Computed values

Calculations on RbHgInF6 [P312] with DD-r2SCANH+SOC yield a calculated band gap of 8.33 eV. Calculations on Ca4ZnO5 [I4] (+5.4% shear strain between [001] and [110]) with HSE06 yield a calculated band gap of 4.79 eV. With r²SCAN, we obtain for CV2 [P-3m1] (+2% uniaxial strain along [0001]) a calculated band gap of 0.00 eV. Measurements on unstrained VC0.5 (alloy, orthorhombic, Pbcn) find a band gap of 0 eV (a metal, no gap). With DD-r2SCANH, we obtain for ordered MgZr₀.₅Ti₁.₅O₅ [Cm, monoclinic] a calculated band gap of 5.58 eV.